DFT results

AgZnSeH [R-3m] / GGA-PBEsol / atomic volume 16.0 Å³ per atom
ordered Cd0.2Zn0.8S0.4Se0.6 [No. 160], +1.2% (0001) biaxial strain / HSE / unit-cell edge length a 4.061 Å / lattice parameter c 48.91 Å / ρ_calc 4.813 g/cc / average distance from each atom to its closest neighbor 2.422 Å / distance from zinc to the closest atom in its first coordination shell 2.342 Å / distance from Zn to its farthest first-shell neighbor 2.481 Å
wolframite-type scandium tantalate, ε_[010] = -2.4%, uniaxial / HSE / atomic volume 11.6 Å³ per atom
sodium pyrosilicate [No. 13], +2% (001) biaxial strain / r²SCAN / atomic volume 13.0 Å³ per atom
Au3InSnBi [No. 146] / GGA-PBEsol / atomic volume 22.8 Å³ per atom
Ti2Nb2CoAl7 [No. 44] / PET-OMat-S (machine-learned potential) / atomic volume 15.5 Å³ per atom
Fe2InSi [No. 123], cell parameters taken from Fe2AlSi / WC / net magnetic moment μ 0.10 μB/atom
CdSnF6 [R-3] / RPA@r2SCAN (remark: doubtful: it includes the strain energy of another functional's geometry) / formation energy -2.54 eV per atom
NbPt2SSe5 [P3m1] / r2SCAN+D3(BJ) / near-Fermi-level density of states (DOS, window half-width ≈ 0.2 eV) 0.277 states/eV per atom
MgHg3Se4 [Pc] / GGA-PBEsol / total energy with respect to the I-42m-ordered phase -1.858 meV atom⁻¹
Mg2Cu [No. 225], cell parameters taken from Mg2Ni / r²SCAN / bulk elastic modulus 65 GPa
CsTlIn2Cl4 [No. 10], cell parameters taken from RbTlIn2Cl4 / r²SCAN / Hill shear modulus 5.60 GPa / E_VRH 15.63 GPa / Voigt-Reuss-Hill Poisson ratio ν_VRH 0.395 / longitudinal acoustic velocity (polycrystalline average) 2.713 km s⁻¹ / vt (polycrystal) 1.131 km s⁻¹